Simulation summary

At the HSE06 level, Li3PS4 (space group P-43m) shows a computed direct gap Eg^dir of 4.33 eV, a ρ of 1.39 g/cm3 and an E_hull (compound itself excluded from the hull) of -49 meV/atom.

According to PBE+D3, Cl4 Ga1 Hg1 (space group P-1, #2) has a total magnetic moment per atom of 0.00 μB/atom.